Computed values

We ran r2SCAN meta-GGA on a neutral vacancy on the carbon sublattice (V_C) in Mo5Ge3C [P63/mcm] (36-atom cell) and found that its mean outward shift of the defect site's first shell of neighbours is 0.013 Å and its largest shift of a host atom is 0.098 Å.
We ran r2SCAN meta-GGA on a neutral Al-on-Cu antisite (site 2 of 2) in Ti2RhPtCu2Al2 [P-4m2] (32-atom cell) and found that its mean outward shift of the defect site's first shell of neighbours is 0.060 Å and its largest shift of a host atom is 0.069 Å.
We ran r2SCAN meta-GGA on a neutral rhodium-on-magnesium antisite (Rh_Mg) in Mg-Rh-In compound Mg3Rh3In [R-3m] (28-atom cell) and found that its mean outward shift of the defect site's first shell of neighbours is -0.020 Å and its largest shift of a host atom is 0.107 Å.
We ran DFT (PBEsol) on a neutral aluminum-on-germanium antisite (Al_Ge) in EuAl2Ge2 (europium aluminum germanide) [P-3m1] (30-atom cell) and found that its mean outward shift of the defect site's first shell of neighbours is -0.006 Å and its largest shift of a host atom is 0.038 Å.
When a neutral Mg vacancy (next to 3 S and 1 Se) in Mg2Cd2S3Se [R3m] (32-atom cell) is calculated with r2SCAN meta-GGA, the mean outward shift of the defect site's first shell of neighbours is 0.087 Å and the largest shift of a host atom is 0.279 Å.
We ran r2SCAN meta-GGA on a neutral vacancy on the barium sublattice (V_Ba) (next to 12 Ba and 2 Mg) in Ba-Mg compound Ba8Mg [I4/mmm] (27-atom cell) and found that its mean outward shift of the defect site's first shell of neighbours is -0.010 Å and its largest shift of a host atom is 0.305 Å.
We ran r2SCAN meta-GGA on a neutral vacancy on the scandium sublattice (V_Sc) (next to 8 In and 4 Sc) in Sc-In-Al compound Sc3In2Al [P4/mmm] (24-atom cell) and found that its mean outward shift of the defect site's first shell of neighbours is -0.031 Å and its largest shift of a host atom is 0.047 Å.
When a neutral Mo-on-Ti antisite in TiTaMo2 [P4mm] (32-atom cell) is calculated with r2SCAN meta-GGA, the mean outward shift of the defect site's first shell of neighbours is -0.008 Å and the largest shift of a host atom is 0.047 Å.
When a neutral Pd vacancy in BaPdBiSb [P21/m] (32-atom cell) is calculated with DFT (PBEsol), the mean outward shift of the defect site's first shell of neighbours is -0.083 Å and the largest shift of a host atom is 0.110 Å.
We ran r2SCAN meta-GGA on a neutral vacancy on the gallium sublattice (V_Ga) (next to 8 Ga, 2 Hf and 2 Sc) in Sc-Hf-Ga compound ScHfGa6 [P4/mmm] (32-atom cell) and found that its mean outward shift of the defect site's first shell of neighbours is -0.048 Å and its largest shift of a host atom is 0.114 Å.
When a neutral vacancy on the calcium sublattice (V_Ca) in CaZnGe (calcium zinc germanide) [P63/mmc] (24-atom cell) is calculated with r2SCAN meta-GGA, the mean outward shift of the defect site's first shell of neighbours is -0.037 Å and the largest shift of a host atom is 0.116 Å.
When a neutral Cs vacancy (8-fold site) in Cs3AgF4 [Immm] (32-atom cell) is calculated with r2SCAN meta-GGA, the mean outward shift of the defect site's first shell of neighbours is 0.194 Å and the largest shift of a host atom is 0.246 Å.
We ran r2SCAN meta-GGA on a neutral indium-on-niobium antisite (In_Nb) in In2TaNbN4 (indium tantalum niobium nitride) [P-6m2] (32-atom cell) and found that its mean outward shift of the defect site's first shell of neighbours is 0.077 Å and its largest shift of a host atom is 0.078 Å.
When a neutral indium-on-tin antisite (In_Sn) in In2SnTe (indium tin telluride) [I-42d] (32-atom cell) is calculated with r2SCAN meta-GGA, the mean outward shift of the defect site's first shell of neighbours is -0.009 Å and the largest shift of a host atom is 0.045 Å.
We ran r2SCAN meta-GGA on a neutral vacancy on the hydrogen sublattice (V_H) in Pd3TlH (palladium thallium hydride) [Pm-3m] (40-atom cell) and found that its mean outward shift of the defect site's first shell of neighbours is -0.009 Å and its largest shift of a host atom is 0.022 Å.
We ran r2SCAN meta-GGA on a neutral vacancy on the aluminum sublattice (V_Al) in Mg-Ir-Cu-Al compound MgIrCuAl [F-43m] (32-atom cell) and found that its mean outward shift of the defect site's first shell of neighbours is 0.010 Å and its largest shift of a host atom is 0.051 Å.